Simulation summary

the Ti-Nb-Al compound Ti3NbAl12 (space group Im-3m) was studied in DFT (r2SCAN), where its density equals 3.750 g cm⁻³, its average nearest-neighbor distance equals 2.786 Å, its unit-cell edge length a equals 7.917 Å, its mean nearest-neighbour (NN) distance of titanium for a coordination number of 12 equals 2.794 Å and its mean nearest-neighbour (NN) distance of niobium for a coordination number of 12 equals 2.814 Å. Within HISS+SOC, the (100) surface of AuAsO3 (space group C2/m) (4.8 Å thin film) is found to have a computed bandgap energy of 2.92 eV. Within DFT (PBEsol), the point defect Zn_Ni in Ca-Ni compound Ca4Ni (space group R-3m) (1 out of 7) is found to have a ΔE_sub of 0.08 eV. Mn substituting for Ti in B2 TiRu (space group Pm-3m) (25% Mn) was studied in DFT (r2SCAN), where its unit-cell edge length a equals 3.048 Å, its doped-site bond distance d_avg, averaged over the 8 nearest neighbours equals 2.639 Å and its change in average atomic volume equals -1.791 %. Within DFT-LDA, TaWO4 (space group Pmn21) (remark: doubtful: it includes the strain energy of another functional's geometry) is found to have a formation energy from the elements of -2.66 eV atom⁻¹. Within DFT-LDA, the vanadium sulfide VS2 (space group P6_3mc) is found to have a near-Fermi-level density of states (DOS, window half-width ≈ 0.4 eV) of 0.621 states/eV per atom. Within r2SCAN+rVV10, the (100) surface of Ba-Au-Ni-Sn compound BaAuNiSn2 (space group P4/nmm) (7.0 Å thin film) is found to have a surface energy per unit area of 0.93 J/m2. the indium gallium phosphide In3Ga4P7 (space group R3m) was studied in DFT (PBEsol), where its formation energy from the elements equals -0.29 eV atom⁻¹. Within PBEsol+DMFT, Co17Sb (space group P-6m2) (far pair) is found to have a largest local d moment surviving at long times in the paramagnet of 0.786 μ_B and a largest instantaneous d-shell moment m_inst of 1.637 μ_B. Within mBEEF, a (110) film of NbCu2 (about 10 Å thick ({100} on the underlying cubic axes), with Ag for the outermost Cu) is found to have a workfunction of 4.61 eV. The (100) surface of KAg2PSe4 (space group I-42m) (6.8 Å thin film) was studied in HISS, where its electron affinity equals 2.98 eV. Bi2Sb2As3P (space group Cm) was studied in MACE-MPA-0 (machine-learned potential), where its transverse acoustic velocity v_T in polycrystalline form equals 1.478 km/s and its Debye temperature Θ_D from the average sound velocity equals 162.7 K.